Calculations on MnAl3 (space group P-6m2) (temperature: 1000) with PET-OMat, by classical dynamics yield a mean αL (300–1000 K) from uMLIP molecular dynamics of 18.3 ppm/°C.